{"formula": "GeSi3", "sg": "P2/m, monoclinic", "case": "B-on-Si substitution (next to 1 Ge and 3 Si), 1 in 24", "xc": "PET-OMAD-S (machine-learned potential)", "substitutional energy [eV]": 0.37}
{"formula": "SrPdPtAs2", "sg": "P4/nmm, tetragonal", "case": "(1 1 0) facet, 8.9 Å film", "xc": "DFT (PBEsol)", "electron work function [eV]": 3.98}
{"formula": "PbSiN2", "sg": "P3m1, trigonal", "case": "2D slab, 1 layer", "xc": "DFT (LDA)", "remark": "doubtful", "ionization energy [eV]": 6.30}
{"formula": "α-V2O5", "sg": "Pmmn, orthorhombic", "case": "(0 1 0) facet, 11.6 Å film", "xc": "DFT (PBE)", "remark": "doubtful: it includes the strain energy of another functional's geometry", "specific surface energy [J/m2]": 0.46}
{"formula": "Mo3VS7Se", "sg": "P3m1, trigonal", "xc": "rev-vdW-DF2", "ΔHf [eV/atom]": -0.99}
{"formula": "Pd2Si", "sg": "P31m", "case": "neutral Pd-on-Si antisite (site 1 of 2), 27-atom cell", "xc": "DFT (PBEsol)", "DOS within ~0.4 eV of EF [states/eV per atom]": 0.344}
{"formula": "hexagonal diamond (C)", "case": "(0001) facet, 12.5 Å film, hydrogen-capped", "xc": "DFT (LDA)", "remark": "doubtful: it includes the strain energy of another functional's geometry", "surface formation energy with respect to the bulk and H2 molecules [J/m2]": -1.125}
{"formula": "NbWS3Se", "sg": "P3m1", "case": "neutral S-on-W antisite, 24-atom cell, from the pure elements", "xc": "DFT (PBE)", "remark": "doubtful: it includes the strain energy of another functional's geometry", "formation energy E_f [eV]": 4.91}
{"formula": "Zr2TiSe6", "case": "neutral vacant Ti site in a sheet, 36-atom cell, from the pure elements", "xc": "DFT (LDA)", "remark": "doubtful: it includes the strain energy of another functional's geometry", "formation energy E_f [eV]": 6.43}
{"formula": "SbSeI", "sg": "Pnma", "case": "S substituting for Se, 1 in 8", "xc": "PET-OMat-S+D3(BJ) (machine-learned potential)", "substitutional energy [eV]": -0.17}
{"formula": "VMoN2", "sg": "P6_3/mmc, hexagonal", "xc": "DFT (PBE)", "DOS within ~0.2 eV of EF [states/eV per atom]": 0.299}
{"formula": "GeSb2SeTe3", "case": "I-on-Te substitution (next to 3 Ge) in a sheet, 1 in 12", "xc": "DFT (PBEsol)", "substitutional energy [eV]": -0.29}
{"formula": "ScInS3", "sg": "Cm, monoclinic", "xc": "DFT (PBE)", "shortest interatomic distance [angstrom]": 2.476}
{"formula": "PbGe", "sg": "F-43m, cubic", "case": "neutral vacant Ge site, 32-atom cell", "xc": "DFT (PBE)", "average outward breathing displacement of the defect's nearest neighbours [angstrom]": -0.428, "greatest distance moved by any host atom [angstrom]": 0.428}
{"formula": "InGa2AsSb2", "sg": "I-4m2, tetragonal", "case": "Cd-on-In substitution, 1 in 5", "xc": "hybrid DFT (HSE06)", "highest spin moment of any atom [Bohr magnetons]": 0.051}
{"formula": "gray Se", "case": "substitutional Sb, 1 in 27", "xc": "PBE+D3(BJ)", "remark": "doubtful: it includes the strain energy of another functional's geometry", "substitutional energy [eV]": -0.49}